| formula | symmetry | method | remark | static dielectric constant |
|---|---|---|---|---|
| B2NP | Pmc21 | DFT-PBEsol | doubtful | 11 |
| BaCa2SiO5 | P-42m | DFT-r2SCAN | - | 33 |